Calculated properties

N_C in Zr4RuAlC2 (space group P-6m2, no. 187) (1/8 substitution) was studied in r²SCAN, where its DOS within ~0.4 eV of EF equals 0.509 states/eV per atom.